{"compound": "Co2Mn3Te6", "space_group": "#148", "method": "DFT-LDA", "remark": "doubtful: it includes the strain energy of another functional's geometry", "formation energy referenced to the R-3 phases of Co5Te6 and Mn5Te6 [meV/atom]": 9.939}